DFT results

ordered ZnAl$_{1.5}$Ga$_{0.5}$Se$_4$ [No. 166] was studied in GAM, where its bulk modulus K equals 55 GPa.

TiBi2FeO6 [R3] was studied in PBEsol+DMFT, where its long-time d-shell moment in the paramagnet (maximum over sites) equals 3.835 μ_B and its largest instantaneous d-shell moment m$_{inst}$ equals 3.859 μ_B.

Si substituting for As in H2InAsO5 [P-1] (1 in 4) was studied in r²SCAN, where its calculated electronic gap between occupied and empty levels equals 0.958 eV.

Within SOGGA, Ni$_3$Hf [No. 59] is found to have a calculated band gap of 0.00 eV.

PtBaTe [No. 63] was studied in PBEsol, where its Hill shear modulus equals 28.13 GPa, its Young's modulus (Voigt–Reuss–Hill average) equals 73.73 GPa, its Poisson's ratio (Voigt–Reuss–Hill average) equals 0.311, its v$_L$ (polycrystal) equals 3.362 km s⁻¹, its transverse sound velocity v$_t$ of the polycrystalline aggregate equals 1.762 km s⁻¹ and its Θ$_D$ (elastic) equals 193.0 K.

A (100) slab of WHf$_2$Si$_2$ [No. 127] (t$_{film}$ = 13.2 Å) was studied in PBEsol, where its work function Φ equals 4.16 eV.

A (11$\bar{2}$0) slab of CoRuTa$_2$Si$_2$ [No. 166] (t$_{film}$ = 7.8 Å) was studied in r2SCAN+rVV10, where its density of electronic states g(E) within roughly 0.2 eV on either side of the Fermi level equals 0.746 states/eV per atom.

Within r2SCAN+D3(BJ), I substituting for Se in PtSSe [R-3m] (1 in 8) is found to have a lattice parameter along the a axis of 3.636 angstrom, a mean distance between the dopant and its 3 nearest neighbours of 2.737 angstrom and an atomic volume change ΔΩ/Ω$_0$ of 0.830 %.